Calculated properties

Task: estimate the r2SCAN meta-GGA result for CuBe₃ (space group No. 194).
Answer: magnetic moment 0.00 μB/atom

Task: estimate the r2SCAN meta-GGA result for Tl₂BiF₅ (space group No. 5).
Answer: magnetic moment 0.00 μB/atom

Task: estimate the r2SCAN+D4 result for LiTe2Cl3 (space group C2/m).
Answer: magnetic moment 0.00 μB/atom

Task: estimate the r2SCAN meta-GGA result for Lu₂IrPt (space group No. 225).
Answer: magnetic moment 0.00 μB/atom

Q: What does r2SCAN+rVV10 give for NdIrPt₂Be₂ (space group No. 51) (remark: 4f moments left out)?
A: The magnetic moment is 0.00 μB/atom.

Q: What does r2SCAN+rVV10 give for Cs₂B₄O₇ (space group No. 2)?
A: The magnetic moment is 0.00 μB/atom.

Q: What does r2SCAN+rVV10 give for Ba2RhH4 (space group I4/mmm)?
A: The magnetic moment is 0.00 μB/atom.

Q: What does r2SCAN meta-GGA give for La3Se4 (space group I-43d)?
A: The magnetic moment is 0.00 μB/atom.

Task: estimate the DFT (PBEsol) result for PdTa2Se6 (space group C2/m).
Answer: magnetic moment 0.00 μB/atom

Q: What does rev-vdW-DF2 give for ScAsSe (space group No. 129)?
A: The magnetic moment is 0.00 μB/atom.

Task: estimate the HSE06 hybrid DFT result for LiLaO(OH)2 (space group P21/m).
Answer: magnetic moment 0.00 μB/atom

Q: What does r2SCAN meta-GGA give for Li₃AlF₆ (space group No. 5)?
A: The magnetic moment is 0.00 μB/atom.

Task: estimate the r2SCAN meta-GGA result for Heusler YPd2Pb (space group Fm-3m).
Answer: magnetic moment 0.00 μB/atom

Q: What does r2SCAN meta-GGA give for HfTi2O3N2 (space group Cmcm)?
A: The magnetic moment is 0.00 μB/atom.

Task: estimate the vdW-DF3-opt2 result for MgSn₃Te₄ (space group No. 139).
Answer: magnetic moment 0.00 μB/atom

Task: estimate the r2SCAN meta-GGA result for Ti2NbIn (space group Fm-3m).
Answer: magnetic moment 0.00 μB/atom

Q: What does r2SCAN meta-GGA give for ThHf₂W₂Al₁₈ (space group No. 227)?
A: The magnetic moment is 0.00 μB/atom.

Q: What does r2SCAN+rVV10 give for Li₃Au₂I₅ (space group No. 20)?
A: The magnetic moment is 0.00 μB/atom.

Task: estimate the DFT (PBE) result for Ba₂PdHg (space group No. 38).
Answer: magnetic moment 0.00 μB/atom

Task: estimate the r2SCAN+rVV10 result for Hg₂As₃F (space group No. 15).
Answer: magnetic moment 0.00 μB/atom

Task: estimate the HSE06 hybrid DFT result for In₂Al₂Sb₂O₇ (space group No. 164).
Answer: magnetic moment 0.00 μB/atom

Task: estimate the r2SCAN meta-GGA result for Li₂Al₂Si₃O₁₀ (space group No. 152).
Answer: magnetic moment 0.00 μB/atom

Task: estimate the r2SCAN+rVV10 result for KGaBr₄ (space group No. 40).
Answer: magnetic moment 0.00 μB/atom

Task: estimate the HSE06 hybrid DFT result for HgTaF₆ (space group No. 12).
Answer: magnetic moment 0.00 μB/atom

Q: What does DFT (PBEsol) give for Ir₃ZnIn₂ (space group No. 164)?
A: The magnetic moment is 0.00 μB/atom.

Task: estimate the r2SCAN meta-GGA result for RbZnAsO₄ (space group No. 4).
Answer: magnetic moment 0.00 μB/atom

Q: What does DFT (PBE) give for Tc3CoSi2 (space group P4/mmm)?
A: The magnetic moment is 0.00 μB/atom.

Task: estimate the r2SCAN meta-GGA result for CsH3P2O6 (space group P-1).
Answer: magnetic moment 0.00 μB/atom

Q: What does r2SCAN+rVV10 give for Y₃C₄Cl₂ (space group No. 12)?
A: The magnetic moment is 0.00 μB/atom.

Task: estimate the r2SCAN+rVV10 result for Hf₄C₃F₂ (space group No. 164).
Answer: magnetic moment 0.00 μB/atom

Task: estimate the r2SCAN+rVV10 result for SrAc2Te2Se (space group Immm).
Answer: magnetic moment 0.00 μB/atom

Q: What does r2SCAN meta-GGA give for Na5AgBi2 (space group P-6m2)?
A: The magnetic moment is 0.00 μB/atom.